{"formula": "CaCl₂", "case": "slab cut parallel to the (101) plane, approximately 14 Å thick, with I on the outermost Cl sites", "xc": "TM", "CBM depth below vacuum [eV]": 2.5}
{"formula": "hexagonal Pd₃In", "sg": "#194", "xc": "HISS", "density of states N(E) averaged over approximately EF ± 0.2 eV [states/eV per atom]": 0.277}
{"formula": "orthorhombic ZrRuAl", "sg": "#63", "case": "neutral missing ruthenium atom, 36 atoms per supercell, pure elements as reference", "xc": "r2SCAN-L", "remark": "doubtful: it includes the strain energy of another functional's geometry", "formation energy E_f [eV]": 2.3}
{"formula": "trigonal Pu₂TaRh₉", "sg": "#164", "xc": "r2SCAN+D3(BJ)-ATM", "formation energy from the elements [eV atom⁻¹]": -0.2}
{"formula": "rhombohedral Au₂Sn₃", "sg": "#167", "case": "(101̄1)-oriented surface, film 8.8 angstroms in thickness", "xc": "DFT-HSE06", "density of states N(E) averaged over approximately EF ± 0.2 eV [states/eV per atom]": 0.347}
{"formula": "hexagonal SrPdP", "sg": "#187", "case": "(112̄0)-oriented surface, film 10.2 angstroms in thickness", "xc": "DFT (LDA)", "remark": "doubtful: it includes the strain energy of another functional's geometry", "E_surf [J/m^2]": 1.3}
{"formula": "triclinic Mg₄ZnSTe₃Se", "sg": "#1", "xc": "DFT-PBEsol", "direction-averaged hole mass mh (harmonic mean) [mₑ]": 0.473, "median optical excitation energy [eV]": 5.077, "ΔH_mix relative to Mg₄ZnSSe₄ (P1) and Mg₄ZnSTe₄ (P1) [meV/atom]": 8.589}
{"formula": "orthorhombic Ru₃Rh", "sg": "#44", "case": "(100)-oriented surface, film 4.0 angstroms in thickness", "xc": "DFT-r2SCAN", "density of states N(E) averaged over approximately EF ± 0.2 eV [states/eV per atom]": 1.628}